When Ta2NbMo3 in R-3m (lattice parameters set to Hf2NbMo3 values) is calculated with HSEsol+SOC, the theoretical band gap Eg is 0.0 eV.
When Hg3Al3S3IBr2 in P31m is calculated with DFT (PBEsol), the electron effective mass m* is 0.26 mₑ.
When ScLaPt2Al2 in P-3m1 (at 12 GPa) is calculated with DFT (r2SCAN), the relative volume change is -9.689 %.
When Be2Zn2SeS3 in Cm is calculated with DFT (r2SCAN), the directionally averaged hole effective mass (harmonic mean) is 0.431 mₑ, the highest Gamma-point phonon wavenumber of the calculated cell is 558.8 cm⁻¹ and the ΔH_mix relative to BeZnSe2 (Cm) and BeZnS2 (Cm) is 5.187 meV atom⁻¹.
When Zr3Te in Pm-3m (lattice parameters set to Ti3Te values) is calculated with HISS, the theoretical band gap Eg is 0.0 eV.
When TiV2Co6Sn3 in Immm (under 8 GPa) is calculated with DFT (PBEsol), the net magnetic moment μ is 0.6 Bohr magnetons per atom.
When Cs3K2AgSb2 in R-3m is calculated with DFT (PBEsol) (remark: without LO-TO splitting), the ω_max(Γ) is 183 cm⁻¹.
When YSc2InN4 in Pmmm ((010)-plane biaxial strain: +1.5%) is calculated with DFT (r2SCAN), the V/N is 13 A^3/atom.